DFT results

Task: estimate the DFT-LDA result for Mn₂CoPtNi₂ in P4mm.
Answer: C44 127.3 GPa, maximum site-projected spin moment 2.739 μB, magnetocrystalline anisotropy energy (positive for an easy axis) -0.137 meV atom⁻¹, magnetocrystalline anisotropy energy density (positive for an easy axis) -1.934 MJ/m³ and atomic orbital magnetic moment (most magnetic element) 0.008 μB

Task: estimate the r2SCAN meta-GGA result for PdCrSe₄ in P2/m.
Answer: total magnetic moment per atom 0.44 Bohr magnetons per atom

Task: estimate the DFT (PBEsol) result for theta-Al₂Cu in I4/mcm.
Answer: electronic DOS in a window of about ±0.4 eV centered on the Fermi energy 0.340 states/eV per atom

Q: What does HSE06 hybrid DFT give for PbAu₂SiSe₄ in I222 (on the lattice of BaAu2SiSe4)?
A: The electron effective mass is 0.53 m0.

Task: estimate the r2SCAN meta-GGA result for CoMnF₆ in R3̄ (remark: doubtful).
Answer: direction-averaged hole mass m_h (harmonic mean) 2.847 m0

Q: What does r2SCAN meta-GGA give for TiCo₂As₂ in P3̄m1 (+1.5% uniaxial strain along [1-100], other dimensions held)?
A: The mean nearest-neighbour distance is 2.347 Å, the min. Ti–1NN distance is 2.647 Å and the longest center-to-vertex distance in the Ti coordination polyhedron is 2.669 Å.

Task: estimate the MACE-MPA-0 (machine-learned potential) result for Mg₄Sc₅Ni in P4/mmm (+2% uniaxial strain along [001], other dimensions held).
Answer: ΔE vs. the undeformed cell 1.467 meV atom⁻¹ and applied uniaxial stress (σ > 0 for tension) 1.056 GPa

Q: What does r2SCAN meta-GGA give for Lu₆TeO₁₂ in R3̄?
A: The direction-averaged hole mass m_h (harmonic mean) is 2.149 m0, the Hill shear modulus is 79.54 GPa, the Young's modulus (Voigt–Reuss–Hill average) is 204.5 GPa, the C11 is 254.6 GPa and the C12 is 123.7 GPa.

Task: estimate the MACE-MPA-0 (machine-learned potential) result for La₂Nb₂O₇ in C2/m.
Answer: formation energy from the elements -3.01 eV atom⁻¹

Q: What does r2SCAN meta-GGA give for Al₂B₄SbAs₅ in Cm?
A: The ⟨d⟩ from the Sb site to its 2 NNs is 2.275 Å.

Task: estimate the DFT (PBEsol) result for RhSn₂ in Cmce (+2% biaxial strain in the (010) plane).
Answer: electronic DOS in a window of about ±0.4 eV centered on the Fermi energy 0.384 states/eV per atom, ΔE vs. the undeformed cell 9.804 meV atom⁻¹ and average in-plane stress (σ_xx + σ_yy)/2 (tensile > 0) 3.715 GPa

Q: What does MACE-MPA-0 (machine-learned potential) give for Sn in Fm3̄m?
A: The Debye temperature from elastic constants is 114.6 K.
As measured, Sn (metallic, I41/amd) has a Debye temperature of 200 K.

Task: estimate the N12 result for Sc₆BC in P2/m (+0.8% biaxial strain in the (001) plane).
Answer: electronic DOS in a window of about ±0.2 eV centered on the Fermi energy 1.323 states/eV per atom

Q: What does optB88-vdW give for ScIr2Hf in Fm-3m?
A: The calculated band gap E_g is 0.00 eV.

Q: What does r2SCAN meta-GGA give for NpAl₃ in Pm3̄m (+1.5% uniaxial strain along [110]) (remark: not the ground state)?
A: The minimum optical phonon frequency ω_min at the Γ point (imaginary modes negative) is 172.8 cm^-1.

Q: What does HSE06 hybrid DFT give for CaHfN₂ in Imma (C2/m order) (remark: doubtful: it includes the strain energy of another functional's geometry)?
A: The formation energy from the elements is -1.53 eV atom⁻¹.